DFT results

intermetallic LiZn₃ [No. 194] by PET-OMat-S (machine-learned potential) → volume 14.4 Å³ per atom
rutile TaO2 [P42/mnm], at 6 GPa by PBEsol → lattice constant a 4.921 Å, lattice constant c 2.835 Å, density 10.30 g/cm³, mean distance to the nearest neighbour 1.993 Å [experiment: TaO2 (tetragonal, P42/mnm) at ambient pressure: a = 4.709, c = 3.065 Å, density = 10 g/cm³ (298 K)]
AlBN₂ [No. 12] by rev-vdW-DF2 → formation energy -0.94 eV per atom
intermetallic Cu₃Al [No. 47] by PBEsol → volume 12.0 Å³ per atom
copper cadmium oxide Cu₅CdO₆ [No. 8] by MACE-MPA-0 (machine-learned potential) → bulk modulus 50 GPa
ScInSiGeO₇ [No. 1] by PBE → volume 12.6 Å³ per atom
zinc iron chromium sulfide ZnFeCr₄S₈ [No. 216] by PBEsol (remark: not the ground state) → density 4.070 g/cm³, mean distance to the nearest neighbour 2.311 Å, lattice constant a 9.851 Å, mean distance from the Zn site to its 4 nearest neighbours 2.305 Å
wurtzite AlSb, shear strain of +3% between the [1-100] and [0001] directions by GW (G0W0 from PBE) → computed smallest direct gap 1.579 eV [experiment: unstrained AlSb (F-43m): smallest direct gap = 2.22 eV (300 K, optical)]